Simulation summary

r2SCAN-D4//ωB97X-D3(BJ) gives the gas-phase protolysis Ni(CH2CHCH2)2 + CH3SH → Ni(CH2CHCH2)(CH3S) + CH3CHCH2 (remark: the same calculation in ωB97M-V missed its lab check on transition metals' reaction enthalpies) a ΔH of reaction at 298 K of 16.3 kJ mol⁻¹. r2SCAN+rVV10 gives the band of the symmetric Ga-C stretch of CH3 bonded to Ga (one mode per cell) at the reacting site before the step O-GaMe2* + H2O → O-GaMe(OH)* + CH4 (earlier: GaMe3 binds at O-H and loses Me as CH4) on amorphous InGaZnO4 with 6.9 OH per nm² (1.2 nm² cell) (remark: such values missed their lab check in r2SCAN+rVV10; one small patch, and a learned potential made the glass) a wave number (harmonic) of 536 cm^-1 and a ν̃_harm with H replaced by ²H of 485 cm^-1. PBEsol on HSE06 geometries predicts that Ca on Zr's site next to Cl on O's site in monoclinic ZrO2 (space group P21/c) (charge -2, spin 1/2, on the O site with 3 Zr at a mean 2.09 Å, about C1 symmetry, nucleus: O with 4 Zr at 2.12 to 2.37 Å, 2.13 Å from the atom with the most spin) has an isotropic ¹⁷O HFCC of 2.76 MHz, an anisotropic ¹⁷O hyperfine coupling constant b (A∥ = a + 2b) of -5.16 MHz, a ¹⁷O quadrupole coupling constant of 0.22 MHz and a site spin magnetisation (Voronoi-cell integration) of 0.063 electrons. r2SCAN predicts that the V_Ta–I complex in TaC (space group Fm-3m, cubic) (remark: not checked against measurements; the small cell strains the interstitial, raising its energy) has a common logarithm of the vacancy content per matrix atom that puts half of the I in I–vacancy complexes at 100 °C of -97.3, a common logarithm of the vacancy content per matrix atom that puts half of the I in I–vacancy complexes at 400 °C of -53.7 and a common logarithm of the vacancy content per matrix atom that puts half of the I in I–vacancy complexes at 800 °C of -33.5. CCSD(T)//ωB97X-D3(BJ) gives the reaction OsOCl4(g) + e⁻ → OsOCl3⁻(g) + Cl(g) (remark: not checked against measurements; some of this molecule's thresholds have a large triples correction) a thermochemical threshold at 0 K of -0.97 eV. RPBE on rescaled rev-vdW-DF2 geometries gives near-surface H diffusion into the Al-terminated NiAl(100) slab (1.5 × 10¹⁴ H atoms/cm², from the preferred adsorption site to the preferred site up to 2.15 Å below the surface) (remark: not checked against measurements) an energy barrier for the entire pathway, neglecting zero-point vibrational energy of 1.44 eV. r2SCAN+rVV10 gives the band of the rock of CH3 bonded to C (mixed with the C-C stretch of CH3 bonded to C; the 3rd highest in wavenumber of 5 such; 5 modes per cell) at the reacting site after the step Si-H* + Mo(NtBu)2(NMe2)2 → Si-Mo(NtBu)2(NMe2)* + HNMe2 on (2×1)-reconstructed Si(100) surface with each dimer atom capped by a single H (cell area 1.2 nm²) (remark: the product may have lower forms) an ω_harm (lowest mode of the band) of 920 cm^-1 and a harmonic wavenumber of the highest mode in the band of 956 cm^-1. scalar-relativistic ωB97M-V gives an isolated Os⁰–Hg⁰ atom pair (lowest-lying state found, measured from the free-atom dissociation limit) (remark: not checked against measurements) an interaction energy at a separation of 0.45 Å of 7971.6 eV, an interaction energy at a separation of 0.5 Å of 5538.1 eV, an interaction energy at a separation of 0.6 Å of 2853.3 eV, an interaction energy at a separation of 0.7 Å of 1587.1 eV, an interaction energy at a separation of 0.8 Å of 921.5 eV and an interaction energy at a separation of 0.9 Å of 552.3 eV. r2SCAN ΔSCF on r2SCAN+rVV10 geometries gives an O atom (in CH3O3S; bonded to S, and to Hf of the surface; one of 2 alike) of reacted MeSO3H (split into CH3O3S (on Hf) and H (on O)) on hydroxylated m-HfO2(-111) with terminal and bridging OH coverages of 2.3 and 2.3 nm⁻² (coverage = 0.76/nm2) (remark: not checked against measurements; other products may be lower) an initial-state part of the O 1s shift (relative to O bonded to S in gaseous MeSO3H) of 0.25 eV. r2SCAN gives interstitial O in amorphous In-Zn oxide (In:Zn = 1:3) (charge -1, with O bonded to Zn at 1.92 Å, Zn at 1.98 Å, Zn at 2.15 Å, Zn at 2.48 Å) (remark: a learned potential made the glass; a lower form of another sort isn't counted) a Bader charge on that O atom of -1.08 e. PBEsol at r2SCAN's lattice predicts that a B–S defect pair (B(Al)–S(N)) in wurtzite AlN (space group P63mc, hexagonal) (defect charge -1, Cs point symmetry) has a mean bond length d_B–N from the defect B to its 3 nearest N atoms (72-atom host supercell, 1×1×1 k-mesh) of 1.661 Å. r2SCAN+rVV10 predicts that the reaction Ta-N + NH3 → Ta-NH2 + H-N of one molecule with one Ta-N bond in amorphous Ta3N5 (at one 1.97 Å bond picked for a low transition state, with the attacked Ta bonded to 5 N, and the leaving N to 3 Ta at angles of 100° and 135° to the bond, in the product) (remark: a learned potential made the glass; other bonds change too; the attacked bond doesn't fully break) has a Ta–N distance (attacked atom to leaving atom) of 2.14 Å, a distance between the attacked Ta and the N of the molecule of 2.21 Å, a separation between the incoming molecule's N and the transferred H of 2.18 Å and a N···H distance (leaving atom to transferred atom) of 1.03 Å. PBEsol ΔSCF on r2SCAN+rVV10 geometries predicts that a C atom (bonded to 3 H and N; one of 4 alike) of intact adsorbed W(NtBu)2(NMe2)2 on clean Cu(111) surface (coverage = 0.67/nm2) (remark: its lab check passed, but had no case like this) has a C 1s core-level binding energy (CLBE, Fermi-level reference, aligned to one measured peak) of 285.39 eV. PBE0-D3(BJ) on r2SCAN+rVV10 geometries gives the reaction Nb-O + CH3OH → Nb-OCH3 + H-O of one molecule with one Nb-O bond in non-crystalline Nb2O5 (site selected for a low-lying product state, Nb–O distance 1.8 Å, first shell of 5 O for the attacked Nb and 2 Nb for the leaving O, Nb–O–Nb = 142°) (remark: barely checked against measurements; a learned potential made the glass; other bonds change too; probably about 0.2 eV too low, to judge by coupled cluster on molecules; the search is unsure in glasses with a metal; the attacked bond doesn't fully break) an E(TS) − E(free molecule) − E(empty glass) of 0.70 eV and a reaction barrier measured from the molecule's most stable state beside the bond of 0.98 eV. PBEsol predicts that Fe cluster with 5 atoms on Ti(0001) (most stable structure that is 3D or stands on the surface) (remark: includes a change of the slab's own moment; the program warned about an electronic state; the slab's magnetism may be an artefact; its magnetic state differs between methods) has a smallest Fe-Fe separation within the cluster of 2.22 Å, a min. distance to a surface titanium atom of 2.20 Å, a net Hirshfeld spin moment of the cluster of 7.3 Bohr magnetons and a cluster/support interaction energy with the isolated cluster kept at its adsorbed geometry (positive for attraction) of 13.78 eV. r2SCAN predicts that an O atom (bonded to 2 In, 1 Ga and 1 Zn; 3.06 Å from the defect) at an O vacancy with one H 2.2 Å away (charge -1; as H on metal; the missing O was bonded to 3 In and 1 Ga; the metals nearest to the vacant site are Ga at 1.6 Å, In at 2.2 Å, In at 2.5 Å, In at 2.5 Å and Ga at 3.4 Å) in amorphous indium gallium zinc oxide with an atomic ratio of In:Ga:Zn = 2:1:2 (remark: not checked against measurements; a learned potential made the glass; it may ionize in a larger cell; metals trap two of the electrons, and in HSE06 such forms are almost never as stable as charge +1; without the cell's charged background, about 0.2 eV higher per unit of positive charge; with the core hole its sign may differ) has an initial-state O 1s core-level shift (CLS) from the mean O binding energy in the defect-free film of -0.06 eV and an initial-state chemical shift of the O 1s XPS binding energy from the same atom's defect-free value of -0.01 eV. r2SCAN predicts that an O atom (bonded to 1 In and 2 Ga; 2.66 Å from the defect) at two interstitial H from a split H2 (charge 0; as one H on metal and a hydroxyl; the metals nearest to either H are In at 1.8 Å, Ga at 2.3 Å, In at 2.7 Å, In at 2.7 Å and In at 2.8 Å) in amorphous oxide of In and Ga in the atomic ratio 1:1 (remark: not checked against measurements; a learned potential made the glass; with the core hole its sign may differ) has an initial-state O 1s core-level shift (CLS) from the mean O binding energy in the defect-free film of 0.46 eV and an initial-state chemical shift of the O 1s XPS binding energy from the same atom's defect-free value of 0.10 eV. optB88-vdW//rev-vdW-DF2 predicts that cyclo[CH2CH2CH2CH2CH2] on the Sc/Si-terminated ScSi(010) surface (c < a < b setting) (remark: the same calculation in rev-vdW-DF2 missed its lab check on binding energies) has an adsorption free energy in the harmonic approximation at 200 °C and 10 Pa of 0.63 eV, an adsorption free energy in the harmonic approximation at 300 °C and 10 Pa of 0.89 eV and an adsorption free energy in the harmonic approximation at 400 °C and 10 Pa of 1.14 eV. DD-RSH-CAM gives Mn incorporated on the B sublattice (Mn(B)) in c-BAs (remark: this method missed its lab check on levels) a free-to-bound emission linewidth at room temperature (electron capture in charge state 0) of 0.23 eV. HSE06 predicts that (CH)_Se in free-standing monolayer GaSe (remark: a lower bound, as the guest's own compounds aren't counted; not checked against measurements) has an E_f (q = 0), Ga-rich, μ_C from graphite and μ_H from H2 gas of 1.74 eV and an E_f (q = 0), Se-rich, μ_C from graphite and μ_H from H2 gas of 3.16 eV. PBE0-D3(BJ)/SMD//B3LYP-D4 predicts that aqueous Ge-O scission with OH⁻ as the etching species (Ge(OH)-OGeOH cluster for GeO) (with 3 extra explicit water molecules and 1 M etchant, via an associative route other than the lowest route identified) (remark: this method missed its lab check; rough, as a constrained structure stands in for a saddle) has an activation free energy at 25 °C (largest rise from the reactants or any earlier minimum) of 77.5 kJ mol⁻¹. HSE06 on r2SCAN geometries predicts that an O atom (bonded to 1 Ga and 2 Zn; 3.19 Å from the defect) at an O vacancy (charge +2; the missing O was bonded to 2 In and 2 Zn; nearest metals In at 2.4 Å, In at 2.4 Å, Zn at 2.6 Å, Zn at 3.4 Å and Zn at 3.5 Å) in amorphous indium gallium zinc oxide with an atomic ratio of In:Ga:Zn = 2:1:3 (remark: such values missed their lab check; a learned potential made the glass) has a C_Q(¹⁷O) of 2.14 MHz. rev-vdW-DF2 predicts that the reaction HCOOH* → COOH* + H* on Ru(0001) precovered with 1.3 chd per nm² (1.59 nm² cell, chd: 1,3-cyclohexadiene) (remark: this method missed its lab check on clean surfaces' barriers; the search may have missed a lower arrangement of the layer) has an energy barrier for the surface reaction from the adsorbed initial state of 0.16 eV and an Ea,rev (from separately adsorbed products) of 0.98 eV. r2SCAN predicts that Cd on C's site in Ti2AlC (space group P63/mmc) has a Cd Bader charge of -0.87 e, a Cd site moment, m(Cd) of 0 Bohr magnetons, a V_rel of 21.7 Å³, a closest Cd-Ti contact of 2.47 Å and a closest Cd-C contact of 3.07 Å. r2SCAN gives an O atom (bonded to 1 In and 3 Ga at 1.87 to 2.29 Å) in amorphous oxide of In and Ga in the atomic ratio 1:5 (sample 8, generated by quenching, no defect introduced) (remark: such values missed their lab check; a learned potential made the glass) a C_Q(¹⁷O) of -3.30 MHz and a quadrupolar asymmetry of 0.31. DD-r2SCAN predicts that an interstitial Pt atom (Pt(i)) in alpha-Al2O3 (space group R-3c, rhombohedral) (spin state with total moment 0 μB for defect charge +4 and 1 μB for defect charge +3) (remark: the same atoms are lower as another defect; an unsure charge correction) has a mass-weighted structural difference ΔQ = (Σ mi ΔR_i²)^½ between charge states +4 and +3 of 1.64 amu^½ Å and a largest atom displacement on changing charge state, +4/+3 of 0.20 Å. PBEsol on HSE06 geometries gives Co on Ti's site in anatase TiO2 (space group I41/amd) (charge -2, spin 3/2, about C2 symmetry) (remark: another electronic state than HSE06's) a spin population summed over all Co atoms of 2.58 electrons, a spin population summed over all O atoms of 0.41 electrons and a spin population summed over all Ti atoms of 0.01 electrons. RPBE predicts that one adsorbed Ti atom on a (111)-oriented Ir substrate compressed by 3% along both in-plane directions (remark: the same calculation in r2SCAN+rVV10 missed its lab check on metal adatoms) has an E_ads (vs. isolated atom, negative = bound) of -5.849 eV. LC-ωPBE-D3(BJ)/SMD//B3LYP-D4 gives F⁻ attack on an YCl2(H2O)-OY(OH)2(H2O) cluster representing Y2O3 with Y–O bond rupture in aqueous medium (microsolvated by 3 additional H2O, etchant at 1 M, associative route (new group binds the metal first), not the lowest identified) (remark: this method missed its lab check; the metal has fewer neighbors than in many solids, so may react far more easily than its film; the metal may hold too few waters; ωB97M-V's barriers on metals are below measured ones; forms with a further bridge, which can be much lower, were left out) an activation free energy at 25 °C (largest rise from the reactants or any earlier minimum) of 54.0 kJ mol⁻¹. binary-encounter-Bethe (BEB) theory on Hartree-Fock orbitals with an ωB97M-V threshold predicts that gaseous GeCl3(OEt) (name: trichloro(ethoxy)germane) (remark: this method missed its lab check) has a maximum total electron-impact ionization cross section of 17.7 Å². r2SCAN-D4/SMD//B3LYP-D4 predicts that Si-Si bond cleavage in Si(SiH3)(OH)2-SiH3 (a cluster model of silicon) by F⁻ in aqueous solution (explicit solvation by 4 further H2O, 1 mol dm⁻³ etchant, by an associative mechanism) (remark: this method missed its lab check; in ωB97M-V/SMD it lies below a neighboring minimum, so is no barrier from that side) has a Gibbs free energy change at 25 °C from the isolated reactants to the third transition state (transfer of hydrogen) of 7.2 kJ mol⁻¹. r2SCAN gives a Zn atom (neighbours O at 2.02, 2.05, 2.06 and 2.06 Å; H at 1.74 Å; nearest metal In at 2.99 Å; 1.74 Å from the defect) at interstitial H (charge -1; as H on metal; nearest metals Zn at 1.7 Å, In at 1.8 Å, In at 2.8 Å, In at 2.8 Å and Ga at 3.4 Å) in amorphous indium gallium zinc oxide with an atomic ratio of In:Ga:Zn = 3:1:2 (remark: such values missed their lab check; a learned potential made the glass; usually not the lowest form at this charge) a zinc-67 quadrupolar coupling C_Q of 12.9 MHz and a quadrupolar asymmetry of 0.82.